{"compound": "Ag2CdSiO4", "space_group": "I-42m", "method": "DFT (PBEsol)", "energy of formation [eV per atom]": -1.30}